DFT results

At the DFT-HSE06 level, AlNaSe₂ (#140) shows a calculated VBM–CBM gap of 3.21 eV.
At the PBEsol+DMFT at 600 K with a fixed double counting, paramagnetic level, Co₂Nb₃Si (#227) shows an Eg (DMFT, paramagnetic) of 0.0 eV, a correlation-induced mass enhancement calculated with DMFT of 1.28, a DMFT Sommerfeld coefficient per mole of formula units of 22.6 mJ/(mol K²), an equal-time local moment from DMFT of 1.74 μ_B and a DMFT persistent local moment of 0.22 μ_B.
According to DFT-r2SCAN, Ba3Ta5O15 (P4/mbm) has a calculated VBM–CBM gap of 0.00 eV.
According to DFT-r2SCAN, LaMn₂P₂ (#139) has a shear elastic modulus of 40 GPa and a Young modulus of 102 GPa.
According to r2SCAN+rVV10, BrCaS₂Sb (#12) has a V/N of 26.6 A^3/atom.
According to r2SCAN+rVV10, delta-S₃Y₂ has a heat of formation of -2.42 eV/atom. In the lab, it shows a formation enthalpy of -1180 kJ/mol (298 K).
At the a photovoltaic cell's simulation (drift-diffusion, with HSE06's gap and AMSET on r2SCAN's bands) level, YAlSe3 (Pm) shows a PCE under a 520 nm laser of 0.00 %.
At the DFT-r2SCAN level, In₅O₁₂Y₃ (#230) shows a shear elastic modulus of 57 GPa and a Young modulus of 152 GPa.